First-principles data

HLE16 gives Ca2TaNbO7 in Cm a mean electronic dielectric constant ε∞ of 3.183 and an orientationally averaged refractive index in the long-wavelength limit of 1.784.

r2SCAN+D3(BJ)-ATM predicts that monoclinic AcCsSSe in No. 10 has an atomic volume of 36.5 A^3/atom.

DFT-r2SCAN gives tetragonal AgBrK2O in No. 123 (keeping the K2NaOBr lattice) a calculated Eg of 0.98 eV.

r2SCAN+SOC predicts that Sr2Ca in R-3m has a calculated Eg of 0.00 eV.

DFT-r2SCAN predicts that LiAuAl2S4 in I-4 (remark: without LO-TO splitting) has a top zone-centre optical mode of 447 cm-1.

PET-MAD-S 1.6 (machine-learned potential) gives orthorhombic Ge5Sn in No. 44 (remark: without LO-TO splitting) a top zone-centre optical mode of 276 cm-1.

DFT-r2SCAN gives rhombohedral BiInO6SbY in No. 146 (at a pressure of 2 GPa) a cell parameter a of 5.973 Å, a unit cell dimension c of 14.93 Å, a mass density of 6.810 g/cm³, an avg. NN distance rNN of 2.111 Å and a ⟨dNN⟩ (Y site, 6-fold coordination) of 2.264 Å.

DFT-PBEsol predicts that monoclinic ordered Sc0.75Al0.25N in No. 12 (-0.75% equibiaxial strain in (001)) has an atomic volume of 10.4 A^3/atom.

DFT-r2SCAN gives rhombohedral CMoNTa in No. 160 (keeping the TaNbCN lattice) a (ρλ)_ab of 7.441 10⁻¹⁶ Ω m² and a product of resistivity and electron mean free path along the c direction of 37.67 10⁻¹⁶ Ω m².

PET-OMat-S (machine-learned potential) predicts that cubic ordered Sn0.375Si0.625 in No. 215 has a calculated Vickers hardness (empirical relation) of 5.726 GPa, a polycrystalline longitudinal elastic wave velocity vl of 5.275 km s⁻¹, an aggregate shear-wave velocity VS of 3.080 km s⁻¹ and an elastic Debye temperature θD of 344.2 K.

PET-OMAD-S (machine-learned potential) predicts that hexagonal C2GaSnZr4 in No. 187 has an atomic volume of 17.1 A^3/atom.

DFT-PBEsol predicts that Ga5As4Sb in R3m (on the lattice of In5As4Sb) has a lowest zone-center optical phonon frequency (negative if imaginary) of 37.80 cm-1.